DFT results

At the r2SCAN+rVV10 level, NaSr₃Th₂Cu₅Si₅ (R3m) shows a density of 5.47 g/cm3, an E_compound − E_competing phases of 49 meV/atom, an atomization energy per atom of 4.48 eV per atom and a DOS at E_F of 0.28 per eV per atom.
At the r2SCAN meta-GGA level, Fe3GaB (R-3m) shows a density of 6.92 g/cm3, an E_compound − E_competing phases of 234 meV/atom, an atomization energy per atom of 4.56 eV per atom and a DOS at E_F of 0.30 per eV per atom.
According to r2SCAN meta-GGA, ZrRhIr₂Au₂ (C2/m) has a density of 16.69 g/cm3, an atomization energy per atom of 5.83 eV per atom and a DOS at E_F of 0.561 per eV per atom.
At the r2SCAN meta-GGA level, Hf₉Si₈N₁₆ (P31m) (no spin) shows a density of 8.29 g/cm3, an atomization energy per atom of 6.58 eV per atom and a DOS at E_F of 0.112 per eV per atom.
According to r2SCAN meta-GGA, Nb₄IrB₄ (Immm) has a density of 9.54 g/cm3, an E_compound − E_competing phases of 54 meV/atom, an atomization energy per atom of 7.17 eV per atom and a DOS at E_F of 0.47 per eV per atom.
At the r2SCAN+rVV10 level, Mg2ZnBeTe4 (Pc) shows a density of 4.52 g/cm3, an E_compound − E_competing phases of 27 meV/atom and an atomization energy per atom of 3.14 eV per atom.
At the r2SCAN meta-GGA level, La₂Ta₂O₇I₂ (P4₂/m) shows a density of 7.27 g/cm3, an E_compound − E_competing phases of 92 meV/atom and an atomization energy per atom of 6.56 eV per atom.
At the DFT (PBEsol) level, Re₃B₄ (P6₃/mmc) shows a density of 14.60 g/cm3, an E_compound − E_competing phases of 1 meV/atom and a DOS at E_F of 0.27 per eV per atom.
At the r2SCAN meta-GGA level, Zr₂Ti₂N₃ (C2/m) shows a density of 6.17 g/cm3, an E_compound − E_competing phases of -19 meV/atom, an atomization energy per atom of 6.78 eV per atom and a DOS at E_F of 0.47 per eV per atom.
According to r2SCAN+U, KCu3Ni3Sc(P2O7)4 (P1) has a density of 3.90 g/cm3.
According to r2SCAN meta-GGA, CdIn₁₅O₂₄ (R3̄) has a density of 7.00 g/cm3, an atomization energy per atom of 4.40 eV per atom and a DOS at E_F of 0.224 per eV per atom.
At the r2SCAN+rVV10 level, Li₄Ag₅CuCd₄In₁₀S₂₄ (P4̄) shows a density of 4.42 g/cm3, an E_compound − E_competing phases of 8 meV/atom and an atomization energy per atom of 3.54 eV per atom.
As measured, V2O5 (rhombic, Pmmn) has a density of 3.357 g/cm³ (291 K). At the r2SCAN+D4 level, V2O5 (P21/m) shows a density of 3.49 g/cm3 and an E_compound − E_competing phases of 50 meV/atom.
At the r2SCAN meta-GGA level, Mg8HfSi7F48 (R-3) shows a density of 3.31 g/cm3, an E_compound − E_competing phases of 9 meV/atom and an atomization energy per atom of 5.11 eV per atom.
At the r2SCAN meta-GGA level, Pt7Cu2 (P-31m) shows a density of 18.90 g/cm3, an E_compound − E_competing phases of 25 meV/atom, an atomization energy per atom of 5.39 eV per atom and a DOS at E_F of 0.91 per eV per atom.
At the r2SCAN meta-GGA level, SrCuGe (Pnma) shows a density of 5.21 g/cm3, an atomization energy per atom of 3.60 eV per atom and a DOS at E_F of 0.412 per eV per atom.
At the r2SCAN meta-GGA level, Ru₂Ir₃B₃ (P3m1) shows a density of 14.87 g/cm3, an E_compound − E_competing phases of 76 meV/atom, an atomization energy per atom of 6.73 eV per atom and a DOS at E_F of 0.74 per eV per atom.
At the r2SCAN meta-GGA level, KAg₃Zn₂Cl₈ (P4̄3m) shows a density of 3.81 g/cm3 and an atomization energy per atom of 2.77 eV per atom.
At the r2SCAN meta-GGA level, BaCuGe (Pnma) shows a density of 5.60 g/cm3, an E_compound − E_competing phases of 62 meV/atom, an atomization energy per atom of 3.69 eV per atom and a DOS at E_F of 0.52 per eV per atom.
According to r2SCAN+rVV10, K₂Li₆ThTe₆ (R3̄) has a density of 4.33 g/cm3, an E_compound − E_competing phases of 21 meV/atom and an atomization energy per atom of 3.47 eV per atom.
At the r2SCAN+U level, LuV₂O₆ (P1̄) shows a density of 5.89 g/cm3 and an E_compound − E_competing phases of 65 meV/atom.
At the r2SCAN meta-GGA level, Na₃IrAu₂Sn₃ (P6̄2m) shows a density of 8.70 g/cm3, an E_compound − E_competing phases of 8 meV/atom, an atomization energy per atom of 3.33 eV per atom and a DOS at E_F of 0.37 per eV per atom.
According to r2SCAN meta-GGA, W2Ni2Pd3 (Immm) has a density of 13.87 g/cm3, an atomization energy per atom of 5.36 eV per atom and a DOS at E_F of 0.734 per eV per atom.
According to r2SCAN+rVV10, PbMn2O6 (P-31m) has a density of 7.19 g/cm3, an E_compound − E_competing phases of -31 meV/atom and an atomization energy per atom of 4.77 eV per atom.